First-principles data

1. ferroelectric orthorhombic ZrO2, S dopant on an O site (SO), substitutional site 4a, first coordination shell 3 × Zr and 1 × O, average site-to-neighbour distance 2.23 Å: r2SCAN meta-GGA d_min(S–O), q = +4 1.59 angstrom, S off-site displacement, q = +4 1.21 angstrom, d_min(S–O), q = +2 1.69 angstrom, S off-site displacement, q = +2 0.26 angstrom
2. rhombohedral YOF, S dopant on an O site (SO): DD-RSH-CAM d_min(S–O), q = +6 1.49 angstrom, S off-site displacement, q = +6 1.11 angstrom, d_min(S–O), q = +2 1.65 angstrom, S off-site displacement, q = +2 0.25 angstrom, d_min(S–Y), q = 0 2.51 angstrom, S off-site displacement, q = 0 0.30 angstrom
3. α-TeO2, S dopant on an O site (SO): DD-RSH-CAM d_min(S–O), q = +4 1.54 angstrom, S off-site displacement, q = +4 1.03 angstrom, d_min(S–Te), q = 0 2.32 angstrom, S off-site displacement, q = 0 0.45 angstrom, d_min(S–Te), q = -2 2.31 angstrom, S off-site displacement, q = -2 0.38 angstrom
4. ferroelectric LiNbO3, S dopant on an O site (SO): r2SCAN meta-GGA d_min(S–O), q = +6 1.57 angstrom, S off-site displacement, q = +6 2.17 angstrom, d_min(S–O), q = +2 1.68 angstrom, S off-site displacement, q = +2 0.67 angstrom
5. α-Ga2O3, S dopant on an O site (SO): HSE06 hybrid DFT (remark: this charge state isn't settled) d_min(S–O), q = +6 1.53 angstrom, S off-site displacement, q = +6 1.39 angstrom, d_min(S–O), q = +5 1.52 angstrom, S off-site displacement, q = +5 1.47 angstrom, d_min(S–Ga), q = 0 2.16 angstrom, S off-site displacement, q = 0 0.10 angstrom
6. Pb2ZrTiO6 in #160, S dopant on an O site (SO), occupying the 9b position, with site-to-neighbor distances to 1 Ti and 1 Zr averaging 2.05 Å: HSE06 hybrid DFT d_min(S–O), q = +6 1.51 angstrom, S off-site displacement, q = +6 2.09 angstrom, d_min(S–Ti), q = 0 2.31 angstrom, S off-site displacement, q = 0 0.19 angstrom
7. HfZrO4 in #65, S dopant on an O site (SO), 4j site coordinated to 2 Hf and 1 Zr atoms, average bond length 2.10 Å: DD-RSH-CAM d_min(S–O), q = +6 1.48 angstrom, S off-site displacement, q = +6 1.85 angstrom, d_min(S–O), q = +4 1.57 angstrom, S off-site displacement, q = +4 1.78 angstrom, d_min(S–Zr), q = 0 2.43 angstrom, S off-site displacement, q = 0 0.61 angstrom